Simulation summary

According to BEEF-vdW, Ta3SiGe4 in P-43m (remark: doubtful: the cell and its end members may not have kept one structure) has a mixing energy relative to SiGe and TaGe in the F-43m structure of 95.46 meV per atom.
According to RPA@r2SCAN, TaSiGe2 in P-4m2, #115 (remark: doubtful: the cell and its end members may not have kept one structure) has a mixing energy relative to SiGe and TaGe in the F-43m structure of 178.4 meV per atom.